DFT results

Crystal	Space group	Functional	Result
triclinic Cl6 K2 Pb1 V1	P-1	r²SCAN+U+rVV10	hole effective mass at 3° from the b axis 7.2 m_0; hole mass 26° off the a-axis 18 m_0
orthorhombic O3 V1 Zn1	Pnma	r²SCAN+U	m*<sub>h</sub>,∥c 2.8 m_0; m<sub>h</sub>* along b 3.2 m_0; m<sub>h</sub>* (∥ a) 4.1 m_0
monoclinic Am1 H8 K1 N4	C2/c	r²SCAN	effective hole mass along a direction tilted 16° from the c axis 4.4 m_0; m<sub>h</sub>* (16° from a*) 22 m_0; m<sub>h</sub>* along b 33 m_0
CaNiF6	R-3	r²SCAN+U	effective hole mass parallel to the ab plane 7.0 m_0; m*<sub>h</sub>,∥c 4.8 m_0
triclinic C<sub>5</sub>H<sub>6</sub>F<sub>6</sub>O<sub>2</sub>	P1	r²SCAN+rVV10	effective mass of holes at 12° to the ab-plane normal 12 m_0; m<sub>h</sub>* (∥ a) 43 m_0
orthorhombic Ge1 Hf1 Te4	Cmc2<sub>1</sub>	r²SCAN+rVV10	m*<sub>h</sub>,∥c 0.29 m_0; m<sub>h</sub>* along b 0.52 m_0; m<sub>h</sub>* (∥ a) 0.88 m_0
monoclinic Li2 Ni3 O14 P4	P2<sub>1</sub>/c	r²SCAN+U	effective hole mass along a direction tilted 12° from the c axis 15 m_0; m<sub>h</sub>* along b 17 m_0; m<sub>h</sub>* (12° from a*) 42 m_0
rhombohedral Cl2 Fr1 Tl1	R-3m	r²SCAN+rVV10	effective hole mass parallel to the ab plane 1.8 m_0; m*<sub>h</sub>,∥c 2.1 m_0
monoclinic Cr1 Mg1 O5 P1	C2/c	r²SCAN+U	effective hole mass along a direction tilted 2° from the c axis 1.8 m_0
trigonal F6 Ge1 Rb2	P-3m1	r²SCAN	effective hole mass parallel to the ab plane 18 m_0
tetragonal F1 I1 K2	P4/nmm	r²SCAN+rVV10	effective hole mass parallel to the ab plane 2.1 m_0; m*<sub>h</sub>,∥c 16 m_0
monoclinic Ce2 Hf1 P6 Sr3	C2/m	r²SCAN+rVV10	m<sub>h</sub>* along b 0.79 m_0; m<sub>h</sub>* (∥ a) 0.79 m_0; m<sub>h</sub>* (⊥ ab plane) 1.3 m_0